Simulation summary

Task: estimate the DFT-PBEsol result for β-AgGaO₂(010) (3.5-Å-thick slab).
Answer: EA 4.8 eV

Task: estimate the hybrid DFT (HSE06) result for a substitutional Hg impurity at the Ga site (HgGa) in Zr₂Pt₂GaAl in P6̄m2, #187 (sublattice concentration 1/6).
Answer: density of states N(E) averaged over approximately EF ± 0.4 eV 0.521 states/eV per atom

Task: estimate the DFT-PBEsol result for Ta₅Ru₆Pt in Immm, #71.
Answer: density of states N(E) averaged over approximately EF ± 0.4 eV 0.620 states/eV per atom

Q: What does DFT-PBEsol give for BaIrO₅ in P1̄, #2?
A: The E_f is -1.3 eV atom⁻¹.